Simulation summary

formula & symmetry & theory & B0 [GPa] \\
\hline
monoclinic Co7Fe2Ni3 & Cm, #8 & SevenNet-0 (machine-learned potential) & 162 \\